Calculated properties

compound	case	method	remark	result
Te diffusion along the Σ11 (113)[1-10] symmetric tilt grain boundary in fcc Rh	-	RPBE	the same calculation in r2SCAN missed its lab check	segregation energy from the Rh lattice interior, most stable bulk site as reference (negative = stable segregation) -0.45 eV
amorphous In-Ga-O with In:Ga = 3:1	In atom (bonded to 5 O at 2.02 to 2.24 Å), quenched structure 6, no defects	r2SCAN with semicore states	such values missed their lab check, which had only other elements; a learned potential made the glass	¹¹⁵In quadrupolar coupling constant C_Q 346 MHz
reaction ScI* → Sc* + I* on Sc/Si-terminated ScSi(010) (axes c < a < b)	-	rev-vdW-DF2	this method missed its lab check	transition-state energy relative to the adsorbed reactant 0.59 eV
CHOH* on PF3-precovered Mo(110), 3.6 PF3 nm⁻²	simulation cell of 1.12 nm² in the surface plane	rev-vdW-DF2	-	shortest interfacial C–Mo bond, adsorbate C to surface Mo 2.10 Å; shortest interfacial O–Mo bond, adsorbate O to surface Mo 2.20 Å; r(C–H) within the adsorbate 1.10 Å; r(C–O) within the adsorbate 1.52 Å; r(O–H) within the adsorbate 0.98 Å
alpha-gallium mononitride	(Mg(Ga)–V(N)) defect complex, total magnetic moment 1 μB for q = +1 and 0 μB for q = 0	DD-r2SCAN	one charge is never the lowest (negative U); such values missed their lab check	lattice relaxation energy in charge state +1, starting from the relaxed structure of charge state 0 0.88 eV; SHR in charge state +1, from the geometry of charge state 0 36; 1D effective phonon energy ħΩ, charge +1, +1/0 CCD 22 meV; lattice relaxation energy in charge state 0, starting from the relaxed structure of charge state +1 0.98 eV; SHR in charge state 0, from the geometry of charge state +1 36; 1D effective phonon energy ħΩ, charge 0, +1/0 CCD 25 meV
lone Pd ad-atom on Ir(111)	-	DFT-PBEsol	the same calculation in r2SCAN+rVV10 missed its lab check on barriers	lowest hopping diffusion barrier 0.190 eV
amorphous In-Zn-O with In:Zn = 1:1	O atom (bonded to 2 In and 2 Zn; 2.90 Å from the defect) at interstitial H (charge +1; as a hydroxyl; nearest metals Zn at 2.5 Å, Zn at 2.5 Å, Zn at 2.5 Å, In at 2.7 Å and In at 2.8 Å)	HSE06 on r2SCAN geometries	such values missed their lab check; a learned potential made the glass; includes a lasting rearrangement of the glass	¹⁷O quadrupole coupling C_Q (eQV_zz/h) 1.68 MHz
O-site C near the a-HfO2/a-InGa3Zn2O8 interface	6.8 Å from interface 2 on the amorphous InGa3Zn2O8 side	hybrid DFT (HSE06)	one site in one model; one charge is only metastable; the glass itself may hold the carrier; the defect moves or rebonds away from this site; includes a wider rearrangement of the stack; an unsure charge correction; this method missed its lab check	defect level (+6/-2) above EV of a-InGa3Zn2O8 2.99 eV
a-InGaZnO4 terminated by OH at an areal density of 6.9 nm⁻²	band of the Ga-O stretch of OH bonded to Ga and W (mixed with the antisymmetric W-F stretch of F bonded to W; Ga-F stretch of F bonded to Ga and W; one mode per cell) at the reacting site after the step O-H* + WF6 → O-WF5* + HF, lateral cell size 1.2 nm²	DFT-PBEsol	one small patch, and a learned potential made the glass; the product may have lower forms	mean length of the bonds involved in the stretch 1.964 Å
monoclinic zirconium(IV) oxide	(Sr(Zr)–Ta(Zr)) defect complex, charge 0, spin 1/2, about C1 symmetry, nucleus: Zr with 7 O at 2.04 to 2.31 Å, 3.91 Å from the atom with the most spin	DD-PBE0 on HSE06 geometries	this charge is never the stable one; the isotropic part is numerically unsure by about 3 MHz; the isotropic part lacks core polarization	⁹¹Zr isotropic hyperfine coupling constant -7.40 MHz
bare Ta(110)	ordered monolayer of the thiol C11H24OS (R-SH → RS* + ½ H2, R = 11-hydroxyundecyl)	optB88-vdW on rev-vdW-DF2 geometries	not checked against measurements; a small difference, which magnifies errors	grafting energy per additional molecule between grafting densities of 3.72 and 4.35 nm⁻² (negative = favourable) -3.5 eV; grafting energy per additional molecule between grafting densities of 4.35 and 5.21 nm⁻² (negative = favourable) -3.7 eV
SiO2(101) surface (α-cristobalite) bearing 4.9 OH/nm² as single silanols	reaction O-Ni(C5H5)* + N2H4 → O-Ni(NHNH2)* + CpH (co-reactant's ligand exchange; following O-H* + NiCp2 → O-Ni(C5H5)* + CpH; the grafted Ni is bonded to one O of the surface), 1.63 nm² slab cell	rev-vdW-DF2//r2SCAN+rVV10	r2SCAN+rVV10 missed its lab check on barriers	activation energy from the adsorbed state 1.74 eV; transition state energy with respect to the isolated reactants 0.69 eV; energy barrier of the reverse surface reaction, from adsorbed products 0.18 eV; overall energy barrier including desorption (largest rise from any state to a later one) 1.74 eV
amorphous In-Ga-Zn oxide (In:Ga:Zn = 1:4:1)	In atom (with a share of the trapped electrons; neighbours O at 2.14, 2.17, 2.20, 2.27 and 2.49 Å; nearest metal Ga at 2.68 Å; 2.75 Å from the defect) at interstitial H (charge -1; as a hydroxyl; nearest metals Ga at 2.5 Å, In at 2.7 Å, In at 2.8 Å, In at 3.2 Å and Ga at 3.2 Å)	LAK on r2SCAN geometries	such values missed their lab check, which had only other elements; a learned potential made the glass; metals trap two of the electrons, and in HSE06 such forms are almost never as stable as charge +1	¹¹⁵In quadrupolar coupling constant C_Q 133 MHz; ηQ 0.71
β-trisilicon tetranitride	P(N) defect, N(6h) site, charge -2, P displaced off the lattice site, without free-carrier scattering, 1e20 cm⁻³ defects	HSE06 (partly with r2SCAN force constants) + T-matrix and Boltzmann transport	the same calculation in r2SCAN missed its lab check on dopants that give free carriers; the defect's scattering is probably a little low; this method makes the pure crystal's conductivity far too high	⟨τph-def⁻¹⟩ at 2 THz (IFC perturbation only) 0.69 ns⁻¹; ⟨τph-def⁻¹⟩ at 3 THz (IFC perturbation only) 6.9 ns⁻¹; ⟨τph-def⁻¹⟩ at 4 THz (IFC perturbation only) 19 ns⁻¹; ⟨τph-def⁻¹⟩ at 6 THz (IFC perturbation only) 190 ns⁻¹; ⟨τph-def⁻¹⟩ at 8 THz (IFC perturbation only) 210 ns⁻¹; ⟨τph-def⁻¹⟩ at 12 THz (IFC perturbation only) 190 ns⁻¹
H/Ge(110) at a coverage of one H on every top-layer Ge atom	etch step (*Ge)(*GeH)GeCl2 + HCl(g) → (*Ge)GeCl3 + *GeH2 (HCl breaking the Ge-Ge chain bond; once the site has reacted with 1 HCl), periodic slab with a lateral area of 1.36 nm²	HSE06-D3(BJ)//r2SCAN+rVV10	its k-points omit Γ, so the gap may be too wide; other bonds change too; the saddle covers only a later part of the step	theoretical electronic band gap of the thin slab in the transition structure, with surface states included 0.84 eV
Sr-substituted SrTiO3 perovskite (1 Sr replacing Ti, 1 O vacancy, 8-f.u. cell)	zero-stress geometry in P1, lowest-energy atomic arrangement found, axes chosen so that apc ≤ bpc ≤ cpc	r2SCAN+rVV10	this method missed its lab check; the cell is polar, so this may be a frozen ferroelectric's response; omits the quantum motion that keeps real SrTiO3 non-polar	c-axis soft-mode contribution normalized to the c-axis ionic dielectric constant 0.11